{"formula": "Al4PtCo2", "sg": "R3m, no. 160", "case": "75% unlike-species pairs, R3m ordering", "xc": "GGA-PBEsol", "volume [Å³ per atom]": 13.5}
{"formula": "Li2GeBr4", "sg": "I4/mmm, no. 139", "xc": "LDA", "remark": "doubtful: it includes the strain energy of another functional's geometry", "energy of formation [eV per atom]": -1.16}
{"formula": "Al2ZnS2TeSe", "sg": "P1, no. 1", "case": "at the lattice parameters of ZnGa2S2TeSe", "xc": "PBEsol+D3(BJ)", "hole mass (harmonic mean over directions) [m_e]": 1.002}
{"formula": "Ag2AuMg3", "sg": "P4/mmm, no. 123", "xc": "r2SCAN-L", "density of states within about 0.2 eV of the Fermi level [states/eV per atom]": 0.296}
{"formula": "Al2V3C2N3", "sg": "R3m, no. 160", "case": "ε_biax = -3% in the (10-10) plane", "xc": "r²SCAN", "volume [Å³ per atom]": 8.3}
{"formula": "Ga2STe2", "sg": "Imm2, no. 44", "xc": "PET-OMat-S (machine-learned potential)", "energy of formation [eV per atom]": -0.42}
{"formula": "PbPd2Lu2Li2Si", "sg": "R3m, no. 160", "xc": "GGA-PBEsol", "theoretical smallest direct gap [eV]": 0.925}
{"formula": "La2AgO3H", "sg": "Immm, no. 71", "xc": "LDA", "density of states within about 0.2 eV of the Fermi level [states/eV per atom]": 0.111}
{"formula": "AlScGe2O7", "sg": "C2", "xc": "r²SCAN", "volume [Å³ per atom]": 11.3}
{"formula": "Ir2C", "sg": "Pnnm, no. 58", "xc": "LDA", "density of states within about 0.2 eV of the Fermi level [states/eV per atom]": 0.497}
{"formula": "SnBi2PtO6", "sg": "R3, no. 146", "xc": "MACE-MPA-0 (machine-learned potential)", "volume [Å³ per atom]": 14.6}
{"formula": "FeLu2LiO6", "sg": "R-3, no. 148", "case": "FM configuration", "xc": "r²SCAN", "largest spin moment on one atom [μB]": 2.379}